Calculated properties

compound; symmetry; case; method; remark; result; observed
ordered Li₄Sn₀.₅Ge₀.₅O₄; Amm2, No. 38; +3% shear strain between [010] and [001]; r2SCAN meta-GGA; -; "mean nearest-neighbor separation 1.880 Å; shortest center-to-vertex distance in the Ge coordination polyhedron 1.769 Å; longest Ge bond length in the first coordination shell 1.783 Å"; -
intermetallic Mn₂FePtNi₂; P4mm, No. 99; -; r2SCAN meta-GGA; -; cell volume per atom 13 A^3/atom; -
mercury dichloride; Pnma, No. 62; +4.5% biaxial strain in the (100) plane; G0W0+BSE; -; "electron–hole binding energy of the lowest direct excitonic state 1.158 eV; n(589 nm) with excitonic effects 1.869"; unstrained HgCl2 (orthorhombic, Pnma): refractive index = 1.859 (at 589 nm)
ordered Al₀.₇₅Ga₀.₂₅O; C2, No. 5; +2% biaxial strain in the (001) plane; vdW-DF; doubtful; effective mass of electrons 0.95 m0; -
BiZnSbO; P4/nmm; -; DFT (PBEsol); -; cell volume per atom 20 A^3/atom; -
intermetallic Co₂Fe₂Ni₃; Cm, No. 8; on the lattice of Co2Pd2Ni3; r2SCAN meta-GGA; -; "D(E) averaged from about 0.2 eV below to about 0.2 eV above EF 0.901 states/eV per atom; spin polarization near EF -70.04 %; highest spin moment of any atom 3.120 Bohr magnetons"; -
Cs₂NiBrCl₅; I4mm, No. 107; +2.4% biaxial strain in the (001) plane; HSE06 hybrid DFT; -; effective mass of electrons 1.18 m0; -
anticotunnite magnesium silicide; -; +1.6% uniaxial strain along [001]; HSEsol; -; D(E) averaged from about 0.4 eV below to about 0.4 eV above EF 0.144 states/eV per atom; -